{"compound": "bcc W asymmetric Σ75 (3 -4 0)/(2 -11 10) GB, 52.2° misorientation, with interstitial O", "system": "site no. 61 of 117 in order of increasing energy from a machine-learning potential, 0.66 solutes per nm²", "method": "GGA-PBEsol", "remark": "not checked against measurements", "impurity segregation energy from the most stable site in the tungsten bulk (negative if the impurity is bound) [eV]": -1.32}